uncovered (111) face of iridium, O atom (bonded to Mo) of intact adsorbed MoO2Cl2, adsorption density 0.98 nm⁻²
functional: r²SCAN ΔSCF on r²SCAN+rVV10 geometries
remark: its lab check passed, but had no case like this; partly dissociated, with a bond stretched by over 18%; at best metastable, as a reacted form is lower
O 1s core-electron binding energy (CEBE) from EF on a scale anchored to one measured line: 529.48 eV

near-surface diffusion of atomic F into the Mo(110) slab, the most weakly bound atom of an adsorbed layer of 5.3 F atoms/nm² (3 per cell), with the others left on the surface, from its most stable site on the surface to that 2.15 to 4.3 Å deep
functional: rev-vdW-DF2 + harmonic transition-state theory
remark: not checked against measurements; the saddle leads to a state with another adatom moved
log10 k (k in s⁻¹) at 200 °C: -50.5
log10 k (k in s⁻¹) at 300 °C: -39.6
log10 k (k in s⁻¹) at 400 °C: -31.9

RuAl(100)-Al surface carrying an atomic P adlayer, lateral cell area: 1.07 nm²
functional: rev-vdW-DF2
remark: at best metastable in rev-vdW-DF2
Φ(θ = 14.9 nm⁻²): 4.85 eV
q_Bader per adsorbate (average, 14.9 nm⁻²): -0.55 e

near-interface Ga dangling bond with three N back-bonds at SiO2 on both polar faces of GaN, at a depth of 0.7 Å in GaN, measured from interface 1 between its Ga face (0001) and SiO2
functional: hybrid DFT (HSE06)
remark: one site in one model
net spin polarization N↑ − N↓ in charge state -1: 0.00 μ_B
shortest bond length of the Ga atom, to N, charge state -1: 2.098 angstrom
IAO charge of the Ga atom, charge state -1: 0.34 e

the reaction 3/2 [Al(N(CH3)2)3]2(g) + Ni(CH2CHCH2)2(g) + 5/2 H2(g) → NiAl(s) + 2 Al(CH2CHCH2)(N(CH3)2)2(g) + 5 HN(CH3)2(g)
functional: RPBE//rev-vdW-DF2
remark: this method missed its lab check, putting depositions too far uphill
reaction energy (electronic): -0.25 eV
thermodynamic driving force as ΔG of reaction at 200 °C, each gas at 1 bar: -2.44 eV
thermodynamic driving force as ΔG of reaction at 300 °C, each gas at 1 bar: -2.97 eV
thermodynamic driving force as ΔG of reaction at 400 °C, each gas at 1 bar: -3.48 eV

the gas-phase dissociative electron attachment e⁻ + BF(OH) → B(OH) + F⁻
functional: CCSD(T)//ωB97X-D3(BJ)
remark: not checked against measurements
minimum energy thermochemically required for the reaction at 0 K: 1.63 eV

bare TiN(100), reaction [C4H7O]* + Ru(tmm)(CO)3 → [C4H7O]Ru(tmm)(CO)2* + CO (Ru(tmm)(CO)3 = tricarbonyl(trimethylenemethane)ruthenium) at a full inhibitor layer of butanal (bound by butanal → C4H7O* + ½ H2; 5.6 per nm²), 1.78 nm² cell
functional: optB88-vdW//r²SCAN+rVV10
remark: not checked against measurements; an unconfirmed saddle; its electronic state is in doubt
activation barrier from the adsorbed state: 2.90 eV

HfZrO4 in Pc, #7, H_{i}-O_{i}, polar orthorhombic phase, Hf and Zr in alternate (001) planes, charge +1, at a 3-fold site of O, C1 symmetry, atom: the defect's H, with 1 O and 1 Hf as neighbours
functional: DFT (r2SCAN)
Einstein frequency along the stiffest axis (all other atoms fixed): 3519 1/cm
Einstein wavenumber along the intermediate principal axis (all other atoms fixed): 920 1/cm
ν̃_E (softest axis, all other atoms fixed): 782 1/cm